| Formula | Space group | System | Theory | Remark | Result |
|---|---|---|---|---|---|
| three-step thermal Ir ALD (Ir(acac)3 → O2 → H2) on Ir(100) | - | doses: 10 Pa for 2 s then 100 Pa for 10 s then 100 Pa for 10 s, with 5 s purges, acac: acetylacetonate | a mean-field microkinetic model on RPBE//rev-vdW-DF2 (worse than guessing on published processes) | this model missed its lab check; the model has no sink for the precursor's carbon, so any that stays limits growth; saturation is unsure, as dense layers rebuild the surface; etching; that may be false, as this functional puts deposition too far uphill; etching may be this functional's error | net Ir growth per cycle (100 °C) -20000 atoms/nm²; net Ir growth per cycle (200 °C) -1.2e+07 atoms/nm²; net Ir growth per cycle (300 °C) -8.8e+06 atoms/nm²; net Ir growth per cycle (400 °C) -6.5e+06 atoms/nm² |
| monoclinic zirconia | P2_1/c | Cl-H pair (Cl(O)–H(i)), charge -1, at a 3-fold site of O, C1 symmetry, local vibrational mode: the 2nd highest of 3 | r2SCAN | - | harmonic wavenumber 1141 cm-1; harmonic wavenumber (72-site cell, one k-point) 1162 cm-1; harmonic wavenumber (D in place of the defect's H) 826 cm-1 |
| O vacancy with added N near the amorphous Al2O3/amorphous InGa3Zn2O8 interface | - | 1.2 Å into the amorphous Al2O3 from interface 1 | HSE06 | one site in one model; the passivant doesn't stay bonded at the defect; includes a wider rearrangement of the stack; an unsure charge correction; this method missed its lab check | transition level above valence band of amorphous InGa3Zn2O8 (+5/+4) 1.15 eV; transition level above valence band of amorphous InGa3Zn2O8 (+4/+1) 1.50 eV |
| amorphous oxide of Ga and Zn in the atomic ratio 1:1 | - | O atom (bonded to 2 Ga and 1 Zn; 2.62 Å from the defect) at interstitial H (charge -1; as H on metal; nearest metals Ga at 1.5 Å, Zn at 2.8 Å, Zn at 2.9 Å, Ga at 3.1 Å and Ga at 3.2 Å) | LAK on r2SCAN geometries | such values missed their lab check; a learned potential made the glass; usually not the lowest form at this charge | quadrupole coupling C_Q of ¹⁷O 4.82 MHz |
| gaseous PbF2 | - | name: lead difluoride | binary-encounter-Bethe (BEB) theory on G0W0 levels//ωB97X-D3(BJ) | this method missed its lab check; too low, as an outer core shell is left out | peak total electron-impact ionization cross section 6.19 Å² |
| alpha-quartz SiO2 | P3221 | C on Si's site next to interstitial K, charge 0, spin 1/2, about C1 symmetry, nucleus: O with 1 C at 1.37 Å, 1 Si at 1.64 Å and 1 K at 2.48 Å, 1.37 Å from the atom with the most spin | HSE06 | - | net p spin on the atom (in its PAW sphere) 0.061 electrons |
| the reaction Co(iPr-dad)2(g) + 2 SiH3Cl(g) → CoSi2(s) + 2 iPr-dad(g) + 2 H2(g) + 2 HCl(g) | - | iPr-dad: 1,4-diisopropyl-1,4-diazabutadiene | ωB97M-V with measured sublimation enthalpies and rev-vdW-DF2's formation energy of the solid | this method missed its lab check | reaction enthalpy at 298 K 0.22 eV |
| the aqueous cleavage of the Si-N bond of Si(OH)3-NHSiH3 (a cluster model of silicon nitride) by F⁻ | - | 4 further explicit waters, etchant at 1 mol/L, associative path | ωB97M-V/C-PCM//B3LYP-D4 | this method missed its lab check | Gibbs energy of the product complex relative to the separated reactants (25 °C) -12.4 kJ/mol |